Computed values

| Formula | System | Theory | Remark | Result |
|---|---|---|---|---|
| Al$_2$O$_3$ in the amorphous state | reaction Al-O + NH3 → Al-NH2 + H-O of one molecule with one Al-O bond, single 1.88 Å bond picked for low TS energy, attacked Al 5-fold coordinated by O, leaving O 3-fold coordinated by Al with its other bonds at 94° and 131° to this one | transition-state theory on r²SCAN+rVV10 | not checked against measurements; a learned potential made the glass; other bonds change too; the search is unsure in glasses with a metal; the attacked bond doesn't fully break; no tunnelling or back reaction | log10 of the rate per bond in s⁻¹ (in equilibrium with the gas at 1 bar, 400 °C) 1.6; log10 of the rate per bond in s⁻¹ (in equilibrium with the gas at 1 bar, 900 °C) 3.0 |
| Si-terminated C54 TiSi2(011) with a flat, clean surface | cut with its top layer 0.96 Å above the next (Ti) layer, primitive surface cell, with a the shortest axis and c the longest | LAK + Boltzmann transport | the same calculation in r2SCAN missed its lab check on pure metals | diffuseness 1 - p of electron scattering (share of drift momentum lost, 0 if specular) 0.350; added resistivity times thickness per surface of a thick film (averaged over current directions) 8.42 μΩ cm nm; added resistivity times thickness per surface of a thick film (current along [100]) 5.41 μΩ cm nm; added resistivity times thickness per surface of a thick film (current along [01-1]) 11.42 μΩ cm nm; diffuseness 1 - p of electron scattering (share of drift momentum lost, 0 if specular) (before relaxation) 0.315; added resistivity times thickness per surface of a thick film (if it were fully diffuse) 24.04 μΩ cm nm |